Calculated properties

bare W(110), N atom (bonded to 2 C and Zr, and to W of the surface; one of 2 alike) of intact adsorbed ZrCp(NMe2)3, coverage 0.88 per nm²; PBEsol ΔSCF on r²SCAN+rVV10 geometries (remark: not checked against measurements; partly dissociated, with a bond stretched by over 18%); core-level N 1s binding-energy shift (relative to N bonded to 2 C and Zr in gaseous ZrCp(NMe2)3, a mean over 3 such atoms, after adding the adsorbate-free surface's work function) 0.78 eV
pristine copper (100) substrate, N atom (bonded to 2 H, and to 2 Cu of the surface) of intact adsorbed NH2, adsorbate coverage of 0.99 per nm²; RPBE ΔSCF on r²SCAN+rVV10 geometries (remark: not checked against measurements); work-function-corrected N 1s binding energy shift vs. N with 3 bonded H neighbours in NH3 vapour (Φ of the adsorbate-free surface added) -3.53 eV